formula & space group & theory & remark & magnetic moment per atom [μ_B/atom] \\
\hline
Cd4Te3Se & Pmm2 & HSE06+D3 & - & 0.00 \\
Ta$_{4}$NiB & No. 124 & r²SCAN & - & 0.00 \\
Ca$_{2}$Pd$_{2}$Sn & No. 43 & r²SCAN & - & 0.00 \\
Y$_{15}$CrAu$_{16}$ & No. 225 & r²SCAN & the magnetic order is undecided & 0.12 \\
La3Ni3Si & C2/m & r²SCAN & - & 0.00 \\
Sr$_{24}$Ca$_{7}$PtO$_{32}$ & No. 38 & PBE0 & - & 0.00 \\
Ag$_{17}$In$_{9}$ & No. 8 & r²SCAN & - & 0.00 \\
Li$_{5}$Pd$_{3}$ & No. 65 & r²SCAN & - & 0.00 \\
Li$_{2}$SnF$_{6}$ & No. 136 & HSE & - & 0.00 \\
RuCuAl2 & P4/mmm & r²SCAN & - & 0.00 \\
Zr$_{2}$Fe & No. 140 & r²SCAN & - & 0.52 \\
Pb$_{2}$SeI$_{2}$ & No. 166 & r2SCAN+rVV10 & - & 0.00 \\